Calculated properties

In$_3$GaAl$_3$As$_7$ (No. 160); HSE06; formation enthalpy: -0.47 eV per atom
W$_4$NbMo$_5$ (No. 123); r²SCAN-L (remark: doubtful: it includes the strain energy of another functional's geometry); formation enthalpy: -0.04 eV per atom
MgAu$_4$As$_2$ (No. 136); HSE06 (remark: doubtful: it includes the strain energy of another functional's geometry); formation enthalpy: -0.02 eV per atom
BaSmPt$_4$ (No. 216); optPBE-vdW; formation enthalpy: -0.89 eV per atom
MoNi$_5$Si$_6$ (No. 99); r2SCAN; formation enthalpy: -0.36 eV per atom
V$_3$Ir$_2$ (No. 123); r2SCAN (remark: doubtful: it includes the strain energy of another functional's geometry); formation enthalpy: -0.46 eV per atom
Fe3Co4Pt3 (P3m1); r2SCAN; formation enthalpy: -0.01 eV per atom
GeSnO$_3$ (No. 160); vdW-DF-cx; formation enthalpy: -1.37 eV per atom
HfPdFeGa (No. 119); AM05 (remark: doubtful: it includes the strain energy of another functional's geometry); formation enthalpy: -0.47 eV per atom
Sr4Mg5La (P4/mmm); MACE-MPA-0 (machine-learned potential); formation enthalpy: -0.06 eV per atom
HfNbCS (No. 164); r²SCAN-L (remark: doubtful: it includes the strain energy of another functional's geometry); formation enthalpy: -1.20 eV per atom
Fe$_6$InGa$_3$Al$_2$ (No. 8); PBEsol; formation enthalpy: -0.07 eV per atom
ZrPt$_6$Al (No. 123); HSE06; formation enthalpy: -1.05 eV per atom
NiAuCu$_2$In$_8$ (No. 139); MS-PBEl; formation enthalpy: -0.14 eV per atom
TiPtRu$_2$ (No. 11); PBEsol; formation enthalpy: -0.45 eV per atom
HfZrNbSe6 (P3m1); LDA (remark: doubtful: it includes the strain energy of another functional's geometry); formation enthalpy: -0.80 eV per atom